Computed values

## O vacancy in the near-interface region of SiO$_2$ on polar-face 4H-SiC, 0.7 Å into the amorphous SiO2 from interface 2, the C face, (000-1), of 4H-SiC against SiO2, at a site bonded to 1 C + 1 Si
HSE06 hybrid DFT results
remark: one site in one model; this method missed its lab check
effective correlation energy U_eff at charge state 0: 4.63 eV